Computed values

Calculations on the decomposition of SiH₃CH₃* to CH₃* + SiH₃* on Si-covered Ru/Si-terminated RuSi(110) (CsCl structure type) at 14.4 Si/nm² (cell cross-section 0.97 nm^2) with rev-vdW-DF2 (remark: this method missed its lab check on clean surfaces' barriers) yield an activation barrier from the adsorbed reactant of 2.00 eV and an energy of the transition state relative to the gas-phase reactant of 1.69 eV. Calculations on an N atom (bonded to 1 Si at 1.78 Å and 3 Ga at 1.89 to 1.99 Å; 1.9 Å from the defect's centre; 0.9 Å into the GaN from the interface) at a Ga dangling bond (backed by three N) (charge +1; 1.0 Å into the GaN from the interface) in a stack of SiO₂-on-GaN heterostructure with (1-100) substrate orientation with HSE06 (remark: one small model of the interface) yield an intrinsic-atomic-orbital (IAO) charge of N (ground state) of -0.93 e. Calculations on Cu on Ga's site in zinc-blende GaSb (F-43m) (charge -2) with r2SCAN yield a displacement of Cu from the lattice site of 0.00 Å. With r2SCAN, we obtain for an In atom (bonded to 5 O; to 6 O without the defect; 2.57 Å from the defect) at an O vacancy holding one H (charge -1; as H on metal; the missing O was bonded to 2 In and 2 Zn; nearest metals Zn at 1.8 Å, Zn at 2.0 Å, In at 2.1 Å, In at 2.6 Å and Zn at 3.8 Å) in amorphous InGaZnO₄ (a-InGaZnO₄) (remark: such values missed their lab check, which had only other elements; a learned potential made the glass; it may ionize in a larger cell; metals trap two of the electrons, and in HSE06 such forms are almost never as stable as charge +1) a quadrupole coupling C_Q of ¹¹⁵In of 281 MHz and a field-gradient asymmetry η of 0.47. With ωB97X-D3(BJ), we obtain for gaseous Sc(N(CH3)2)2(HCOO) a dipole moment of 0.05 D. With r2SCAN on HSE06 geometries, we obtain for the point defect Be_Si in 3C-SiC (F-43m, cubic) (3C polytype, charge -1, spin 1/2, about C3v symmetry, nucleus: Be with 3 C at 1.82 to 1.83 Å, part of the defect, 2.3 Å from the atom with the most spin) an isotropic ⁹Be hyperfine coupling a of 3.53 MHz, an axial ⁹Be hyperfine coupling b (A∥ = a + 2b) of -1.31 MHz, a quadrupole coupling eQVzz/h of ⁹Be of 1.66 MHz and a net spin on the atom (in its Voronoi cell) of 0.046 electrons. Calculations on the recoil ejection of O from the surface of rearranged form of fluorinated β-Ga2O3(010), with terminal F and bridging F (12.45 eV recoil of an O lying 1.75 Å below the topmost atom (3 O-Ga bonds to the surface) at 50° to the outward normal, random open azimuth, 1.37 nm² supercell, 0 K, one trajectory) with r2SCAN molecular dynamics yield a rise of the O (at 82.7 fs) of 3.52 Å. Calculations on the point defect Os_Al in wurtzite AlN (charge +3, spin 1, about C3v symmetry, nucleus: N with 1 Os at 1.86 Å and 3 Al at 2.00 to 2.03 Å, 1.86 Å from the atom with the most spin, mean of 3 alike) with r2SCAN on HSE06 geometries (remark: in a test radical the isotropic part was over 25% off the all-electron value) yield an isotropic ¹⁴N hyperfine coupling a of 3.27 MHz and an axial ¹⁴N hyperfine coupling b (A∥ = a + 2b) of -2.17 MHz. Calculations on the (Zr_Si–Zr_Si) defect complex in alpha-quartz SiO₂ (P3₂21, trigonal) (total magnetic moment 0 μB for q = 0 and 1 μB for q = -1, metastable configuration at q = -1) with HISS (remark: the same atoms are lower as another defect; the pair isn't bound at some charges; such values missed their lab check) yield a vertical photoionization energy (electron release from charge -1) of 2.31 eV and a vertical emission energy if radiative (hole capture at charge -1) of 6.67 eV. Calculations on the reaction Ru(Me-amd)2(CO)2* → Ru(CH3NC(CH3)NCH2)(Me-amd)(CO)2* + H* on Al-terminated RuAl(100) precovered with 4.3 C2H5 per nm² (1.61 nm² cell, Me-amd: N,N'-dimethylacetamidinate) with RPBE//rev-vdW-DF2 yield an energy of the transition state relative to the gas-phase reactant of 4.48 eV. With LAK on r2SCAN geometries, we obtain for an In atom (bonded to 6 O; 3.81 Å from the defect) at an O vacancy (charge +2; the missing O was bonded to 2 In, 1 Ga and 1 Zn; nearest metals In at 2.0 Å, Ga at 2.1 Å, In at 2.6 Å, Zn at 2.8 Å and Zn at 3.2 Å) in non-crystalline In–Ga–Zn oxide with [In]:[Ga]:[Zn] = 3:1:2 (remark: such values missed their lab check, which had only other elements; a learned potential made the glass; includes a lasting rearrangement of the glass; the sign means little, as η is near 1) a quadrupole coupling C_Q of ¹¹⁵In of 159 MHz. With r2SCAN+rVV10, we obtain for the band of the symmetric Mo-O stretch of O bonded to Mo and Zr (one mode per cell) at the reacting site after the step O-H* + MoO2Cl2 → O-MoO2Cl* + HCl on hydroxylated monoclinic ZrO₂(-111) (bridging OH density 4.5 nm⁻²) (supercell cross-section 1.3 nm²) (remark: not checked against measurements; the product may have lower forms) an infrared intensity (per cell, field normal to the surface) of 60 km/mol. Calculations on a Ga atom (neighbours O at 1.83, 1.84, 2.06 and 2.30 Å; H at 1.59 Å; nearest metal Zn at 3.00 Å; 1.59 Å from the defect) at an O vacancy holding one H (charge -1; as H on metal; the missing O was bonded to 2 In and 2 Ga; nearest metals Ga at 1.6 Å, In at 2.1 Å, Ga at 2.2 Å, In at 2.8 Å and Zn at 3.4 Å) in non-crystalline In–Ga–Zn oxide with [In]:[Ga]:[Zn] = 3:2:1 with LAK on r2SCAN geometries (remark: such values missed their lab check; a learned potential made the glass; it may ionize in a larger cell; metals trap two of the electrons, and in HSE06 such forms are almost never as stable as charge +1) yield a quadrupole coupling C_Q of ⁷¹Ga of 32.5 MHz and a field-gradient asymmetry η of 0.50. With r2SCAN+rVV10//rev-vdW-DF2, we obtain for *Al(CH₃)₃Cl → *Al(CH₃)₃ + *Cl on theta-CuAl₂(001) (Al-terminated) (remark: the same calculation in rev-vdW-DF2 missed its lab check) an activation barrier from the adsorbed reactant of 0.37 eV. With DD-RSH-CAM, we obtain for the point defect Na_Ga in cubic Ga₃AlP₄ (P-43m, cubic) (ordered alloy) a transition level above valence band (0/-1) of 0.55 eV, a transition level below conduction band (0/-1) of 1.83 eV, a transition level above valence band (-1/-2) of 0.87 eV and a transition level below conduction band (-1/-2) of 1.51 eV. Calculations on the reaction 1/2 N2(g) → N(surface) on initially bare Ag(111), after adsorbing 10.4 N per nm² (0.86 nm² cell) with RPBE//r2SCAN+rVV10 (remark: r2SCAN+rVV10 missed its lab check; a rebuilt layer, which a real surface needn't reach) yield a mean reaction energy (from zero up to this coverage) of 3.01 eV and a mean reaction energy (from 7.0 per nm² up to this coverage) of 3.11 eV. With ωB97X-D3(BJ), we obtain for the gas-phase protolysis MnCp2 + CH3C(O)OH → Mn(CH3C(O)O)Cp + CpH a H-O distance (reacting bond in the second reactant) of 0.97 Å and a H-O Mayer bond order (reacting bond in the second reactant) of 0.95. With r2SCAN, we obtain for the (10-10) surface of TiB2 (P6/mmm) (AlB2-type structure, 15.7 Å slab, relaxed in the 1×1 cell, cut between atomic planes 0.87 Å apart, with B outermost on one side and Ti on the other, on the side cut with B outermost, for the Ti atom 1.53 Å below the outermost atom) (remark: r2SCAN probably overstates the clean faces' magnetism) an outward displacement from the bulk site of -0.04 Å, a lateral displacement from the bulk site of 0.00 Å, a Bader charge of 1.50 e and a shortest Ti-B distance of 2.224 Å. Calculations on vanadium replacing hafnium in baddeleyite-type HfO₂ (charge -1, spin 1, about C1 symmetry, nucleus: V with 7 O at 2.02 to 2.30 Å, part of the defect and with the most spin) with PBEsol on HSE06 geometries yield a net spin on the atom (in its Voronoi cell) of 1.832 electrons. With r2SCAN, we obtain for an O atom (bonded to 2 Ga and 1 Zn; 3.18 Å from the defect) at an O vacancy (charge 0; the missing O was bonded to 2 Ga and 1 Zn; nearest metals Ga at 1.7 Å, Zn at 1.9 Å, Ga at 2.9 Å, Ga at 3.0 Å and Ga at 3.6 Å) in amorphous Ga-Zn oxide (Ga:Zn = 1:1) (remark: not checked against measurements; a learned potential made the glass; includes a lasting rearrangement of the glass; with the core hole its sign may differ) an initial-state O 1s binding-energy shift (relative to its element's mean in the defect-free film) of -0.40 eV and an initial-state O 1s binding-energy shift (relative to the same atom without the defect) of -0.26 eV. Calculations on an O atom (bonded to C, and to Ru of the surface; one of 3 alike) of intact adsorbed Co(CO)3(NO) on (2×2)-O/Ru(0001) (0.25 ML, hcp hollow) (adsorbed at an areal density of 0.99/nm²) with r2SCAN+rVV10 yield a bond length O-C of 1.23 Å, a bond length O-Ru (to the surface) of 2.18 Å and a height above the adsorbate-free surface's top heavy atom of 0.9 Å. With LDA on r2SCAN+rVV10 geometries, we obtain for Ti-for-Al substitution at the (10-10) 180° domain wall of wurtzite-structure AlN (IDB* boundary (zigzag), defect carrying charge +1, sheet density of one defect per 185 Å²) (remark: not checked against measurements; uncorrected for its images' field, which can attract the wall) a binding energy to the wall (positive if they attract) of 0.070 eV and a size of its energy difference between the two domains of 0.000 eV. With LAK on r2SCAN geometries, we obtain for a Zn atom (with a share of the trapped electrons; neighbours O at 1.93, 2.02 and 2.14 Å; nearest metal Zn at 2.36 Å; 4.3 Å from the defect) at interstitial H (charge -1; as a hydroxyl; nearest metals Zn at 2.3 Å, In at 2.5 Å, Ga at 2.8 Å, In at 3.0 Å and Zn at 3.2 Å) in amorphous In-Ga-Zn oxide (In:Ga:Zn = 5:1:6) (remark: such values missed their lab check; a learned potential made the glass; it may ionize in a larger cell; metals trap two of the electrons, and in HSE06 such forms are almost never as stable as charge +1; includes a lasting rearrangement of the glass) a quadrupole coupling C_Q of ⁶⁷Zn of -21.0 MHz and a field-gradient asymmetry η of 0.85. With r2SCAN-D4/SMD//B3LYP-D4, we obtain for the Si-N bond-breaking reaction in wet etching of silicon nitride by aqueous F⁻ (cluster model Si(NH₂)₃-NH₂) (2 extra explicit H2O, [etchant] = 1 M, associative pathway) (remark: this method missed its lab check; the change with temperature is unreliable; ωB97M-V's Si-N barriers are far below those from measured etch rates) a log10 of the Eyring rate per bond in s⁻¹ (80 °C, 1 mol/L of etchant) of 2.2. With r2SCAN-D4//rev-vdW-DF2, we obtain for solid Os(C14H15)(C5Me5) (C14H15 has SMILES Cc1c2c(c(C)[c-]3cccc13)CCC2) (molecular crystal, space group P-1, 2 formula units per primitive cell, hypothetical packing copied from the Ru analogue) (remark: the same calculation in rev-vdW-DF2 missed its lab check on differences between like compounds) a static sublimation energy (no vibrations) of 122.0 kJ/mol, a sublimation enthalpy at 298 K of 117.7 kJ/mol and a D4 dispersion part of the static sublimation energy of 86.8 kJ/mol. With r2SCAN, we obtain for bcc-Mo(001)/F/bcc-Mo(001) with an interfacial F areal density of 6.7 nm⁻² (layers listed bottom to top, close-packed directions aligned) (remark: an idealized interface; a lower electronic state may exist) a mean Bader charge of the interlayer's F atoms of -0.76 e and a shortest F-Mo distance of 2.08 Å. Calculations on an O atom (bonded to 2 In and 2 Zn; 3.22 Å from the defect) at an O vacancy with one H 2.6 Å away (charge +1; as H on metal; the missing O was bonded to 1 In and 3 Zn; the metals nearest to the vacant site are Zn at 2.4 Å, Zn at 2.6 Å, Zn at 2.7 Å, In at 2.9 Å and Zn at 3.1 Å) in indium zinc oxide (amorphous, 1 In per 5 Zn) with HSE06 on r2SCAN geometries (remark: such values missed their lab check; a learned potential made the glass; includes a lasting rearrangement of the glass) yield a quadrupole coupling C_Q of ¹⁷O of -3.26 MHz. With r2SCAN on HSE06 geometries, we obtain for Be on C's site next to N on C's site in C (Fd-3m) (charge +1, spin 1, about C3v symmetry, nucleus: N with 3 C at 1.51 Å and 1 Be at 1.59 Å, part of the defect, 2.75 Å from the atom with the most spin) (remark: in a test radical the isotropic part was over 25% off the all-electron value) an isotropic ¹⁴N hyperfine coupling a of -0.47 MHz and an axial ¹⁴N hyperfine coupling b (A∥ = a + 2b) of -0.10 MHz. With r2SCAN, we obtain for a Zn atom (bonded to 4 O; 1.90 Å from the defect) at an O vacancy (charge +2; the missing O was bonded to 2 Ga and 1 Zn; nearest metals Zn at 1.9 Å, Ga at 1.9 Å, Ga at 3.0 Å, Zn at 3.3 Å and Ga at 3.5 Å) in gallium zinc oxide (amorphous, 2 Ga per 1 Zn) (remark: not checked against measurements; a learned potential made the glass; without the cell's charged background, about 0.2 eV higher per unit of positive charge; with the core hole its sign may differ) an initial-state Zn 1s binding-energy shift (relative to its element's mean in the defect-free film) of 0.14 eV and an initial-state Zn 1s binding-energy shift (relative to the same atom without the defect) of 0.60 eV. Calculations on a Zn atom (bonded to 4 O and 1 H; to 6 O without the defect; 1.79 Å from the defect) at an O vacancy with one H 3.3 Å away (charge -1; as H on metal; the missing O was bonded to 2 Ga and 1 Zn; the metals nearest to the vacant site are In at 1.5 Å, Ga at 1.8 Å, Zn at 2.1 Å, In at 3.2 Å and Ga at 3.3 Å) in non-crystalline In–Ga–Zn oxide with [In]:[Ga]:[Zn] = 1:2:1 with r2SCAN (remark: not checked against measurements; a learned potential made the glass; metals trap two of the electrons, and in HSE06 such forms are almost never as stable as charge +1; without the cell's charged background, about 0.2 eV higher per unit of positive charge; with the core hole its sign may differ) yield an initial-state Zn 1s binding-energy shift (relative to its element's mean in the defect-free film) of 0.08 eV and an initial-state Zn 1s binding-energy shift (relative to the same atom without the defect) of 0.07 eV. Calculations on perovskite BaTiO3 with 2 Ca for Ba and 2 Hf for Ti in 8 formula units (one quasi-random cell, stress-free, space group Cm, pseudocubic axes a ≤ b ≤ c, single domain at 0 K and fixed strain) with r2SCAN+rVV10 with PBEsol's Born charges and ε∞ (remark: this method missed its lab check; functionals disagree over twofold along one direction; the cell is polar, so this may be a frozen ferroelectric's response) yield a lowest principal static permittivity of 23.6, a middle principal static permittivity of 59.8 and a highest principal static permittivity of 62.7. Calculations on a shorted capacitor of tetragonal (P4mm) KNbO3 (001) between Fe(001) electrodes (17 cation planes thick, ending in NbO2, bcc Fe strained to fit the film, abrupt single-domain model, at the interface that the polarization points away from) with r2SCAN+rVV10 (remark: not checked against measurements) yield an areal density of contacts from the film's O to the electrode's Fe of 12.7 per nm², a shortest length of contacts from the film's O to the electrode's Fe of 1.96 Å, a mean length of contacts from the film's O to the electrode's Fe of 1.96 Å, an areal density of contacts from the film's Nb to the electrode's Fe of 31.7 per nm², a shortest length of contacts from the film's Nb to the electrode's Fe of 2.83 Å and a mean length of contacts from the film's Nb to the electrode's Fe of 2.95 Å.